Pd2Al (space group Pnma), Sb substituting for Pd (site 2 of 2), 1 in 16 by optB88-vdW => density of states within about 0.4 eV of the Fermi level 0.274 states/eV per atom